Calculated properties

| Compound | System | Theory | Remark | O 1s core-level shift (CLS) from the mean O binding energy in the pristine film [eV] |
|---|---|---|---|---|
| amorphous InGaZnO4 of low density (5.53 g/cm³) | O atom (neighbours Ga at 2.00 Å (which has 5 O), In at 2.11 Å (4 O), Zn at 2.14 Å (4 O), In at 2.26 Å (5 O); 2.76 Å from the defect) at an O vacancy (charge +2; the missing O was bonded to 2 In, 1 Ga and 1 Zn; nearest metals Ga at 2.0 Å, Zn at 2.0 Å, In at 2.2 Å, In at 2.7 Å and In at 2.8 Å) | HSE06 ΔSCF on r2SCAN geometries | not checked against measurements; a learned potential made the glass; without the cell's charged background, about 0.2 eV higher per unit of positive charge | 0.44 |